Calculated properties

When Ta at an interstitial site in diamond cubic Si (space group Fd3̄m) (charge 0, spin 1/2, about C3v symmetry, nucleus: Si with 4 Si at 2.35 to 2.48 Å and 1 Ta at 2.73 Å, 2.73 Å from the atom with the most spin, mean of 3 alike) is calculated with DD-PBE0 on HSE06 geometries (remark: sensitive to the k-mesh; the isotropic part lacks core polarization), the ²⁹Si isotropic hf coupling (Axx + Ayy + Azz)/3 is -5.39 MHz and the anisotropic ²⁹Si hyperfine constant b (A∥ = a + 2b) is -8.76 MHz.